DFT results

c-BN, defect pair of a carbon atom occupying a boron lattice site and a nitrogen vacancy, charge state +1, total spin 1/2, approximate point group C3v by HSE -> net unpaired spin on all boron atoms combined 0.31 electrons, net unpaired spin on all carbon atoms combined 0.56 electrons, net unpaired spin on all nitrogen atoms combined 0.13 electrons